Calculated properties

When Ba₄Sn₃O₁₀ in Cmce is calculated with DFT-r2SCAN, the bulk modulus is 89 GPa.